Computed values

At the DFT (r2SCAN) level, Zn2SnGeO6 [No. 146] (biaxially strained by +2.25% in the (0001) plane, cell otherwise fixed) shows a mean distance to the nearest neighbour of 1.972 Å, a shortest distance from Sn to its first shell of neighbours of 2.069 Å and a longest distance from Sn to its first shell of neighbours of 2.118 Å.
At the DFT-PBEsol level, SnWS5 [C2] (+4.5% shear strain between [010] and [100]) (remark: doubtful: the cells may differ in a second way, such as a distortion that only some of them made, so their differences needn't come from the stated change) shows a mean distance to the nearest neighbour of 2.289 Å, a shortest distance from Sn to its first shell of neighbours of 2.399 Å and a longest distance from Sn to its first shell of neighbours of 2.460 Å.
At the DFT (r2SCAN) level, NiAs-type SnCu [P63/mmc] (+1% uniaxial strain along [0001], other dimensions held) shows a mean distance to the nearest neighbour of 2.616 Å, a shortest distance from Cu to its first shell of neighbours of 2.527 Å and a longest distance from Cu to its first shell of neighbours of 2.705 Å.
According to DFT-PBEsol, Ga3N2As [P63mc] (on the lattice of Ga3N2P) has a mean distance to the nearest neighbour of 2.002 Å and a mean distance from the As site to its 4 nearest neighbours of 2.316 Å.